Simulation summary

r2SCAN+rVV10 gives antipolar orthorhombic (Pbca) ZrO2 (clamped to the polar phase's (111) plane at -2% biaxial strain, in its own lowest orientation) an effective coordination number of Zr of 6.8, a mean bond length of Zr of 2.136 Å, an effective coordination number of O of 3.4 and a mean bond length of O of 2.134 Å.